First-principles data

When Mg on W's site at the 1/2⟨111⟩ screw dislocation in W (Im-3m) (Burgers vector 1/2⟨111⟩, line along ⟨111⟩, one defect per 8.2 Å of line) is calculated with DFT-PBEsol, the nearest-neighbor distance of Mg in the bulk is 2.77 Å and the Löwdin atomic charge on Mg (bulk) is 1.20 e.

We ran DFT (r2SCAN) on Mg on Ga's site at the As core of the perfect 60° dislocation in GaAs (F-43m) (Burgers vector 1/2⟨110⟩, line along ⟨110⟩, glide plane (111), core structure: glide set, with a 5/7 ring and a single period, one defect per 16.0 Å of line) and found that its shortest interatomic distance from Mg in the bulk crystal (charge state -1) is 2.54 Å and its q_Löwdin(Mg), bulk, defect charge -1 is 1.43 e.